Computed values

Calculations on an O vacancy with added F near the interface of amorphous HfO2 on amorphous SiO2 (0.3 Å into the amorphous HfO2 from interface 1) with HSE (remark: one site in one model; not checked against measurements) yield an energy to release F to an interstitial site 4.8 Å into amorphous SiO₂, Fermi level at the CBM of amorphous HfO₂ of 2.46 eV.